First-principles data

Within PBEsol, neutral V_{N} (site 2 of 8) in YInAl6N8 in Pm (32-atom supercell) (remark: doubtful) is found to have a total spin moment per cell of 0.480 Bohr magnetons and a highest spin moment of any atom of 0.035 Bohr magnetons.

Within r2SCAN+D3(BJ)-ATM, C substituting for N in SbN2F5 in Immm (1 in 8) (remark: doubtful: the cell isn't fully relaxed) is found to have a total spin moment per cell of 1 Bohr magnetons and a highest spin moment of any atom of 0.291 Bohr magnetons.

Mo_{Ga} (4-fold site) in alpha-Ga4GeO8 (with 12.5% molybdenum) was studied in r2SCAN+rVV10 (remark: doubtful: the cells may differ in a second way, such as a distortion that only some of them made, so their differences needn't come from the stated change), where its total spin moment per cell equals 2.958 Bohr magnetons and its highest spin moment of any atom equals 1.757 Bohr magnetons.

Cs_{K} in a sheet of KOsOCl4 (1 in every 4 substituted) was studied in rVV10 (remark: doubtful), where its total spin moment per cell equals 2.824 Bohr magnetons.

Within r²SCAN, neutral V_{As} (site 2 of 2) in In2AsSb in P1 (32-atom supercell) (remark: doubtful) is found to have a total spin moment per cell of 0.333 Bohr magnetons and a highest spin moment of any atom of 0.033 Bohr magnetons.

Within HSE06, Bi_{Cr} in Fr2CrSe2 in Ibam (1 in every 6 substituted) is found to have a total spin moment per cell of 21 Bohr magnetons and a highest spin moment of any atom of 3.893 Bohr magnetons.

S_{Br} in VBr2I in Cmcm (1 in every 16 substituted) was studied in r2SCAN+D3(BJ), where its total spin moment per cell equals 15 Bohr magnetons and its highest spin moment of any atom equals 1.942 Bohr magnetons.

Within PBEsol, Pb substituting for Ga in Fe3Ga in Pm-3n (1 in 8) (remark: doubtful) is found to have a total spin moment per cell of 51.67 Bohr magnetons.

Cd_{B} in CuBC4N4 (copper(I) tetracyanoborate) in P-43m (1 in every 4 substituted) was studied in r2SCAN+D3(BJ), where its total spin moment per cell equals 1 Bohr magnetons and its highest spin moment of any atom equals 0.213 Bohr magnetons.

Within LDA, neutral Pb_{I} (next to 1 Mn and 2 Pb) in PbMn2I6 in C2/m (36-atom supercell) (remark: doubtful) is found to have a total spin moment per cell of 39 Bohr magnetons and a highest spin moment of any atom of 4.751 Bohr magnetons.

Neutral Se_{i} in Ta3CrSe8 in P-6m2 (36-atom supercell) was studied in HSE06 (remark: not the ground state), where its total spin moment per cell equals 11.53 Bohr magnetons and its highest spin moment of any atom equals 3.070 Bohr magnetons.

Within PBEsol, Ge_{B} (site 1 of 6) in B8N3P4As in Pmm2 (1 in every 32 substituted) (remark: doubtful) is found to have a total spin moment per cell of 0.333 Bohr magnetons and a highest spin moment of any atom of 0.050 Bohr magnetons.